Calculated properties

delta3-MoN, C_{N} (site 2 of 2), sublattice concentration 1/16; GGA-PBE; density of states within about 0.4 eV of the Fermi level 0.438 states/eV per atom
rock-salt SrS (Fm-3m), (110) surface, 12.8 Å film; HSE06; ionization potential 4.71 eV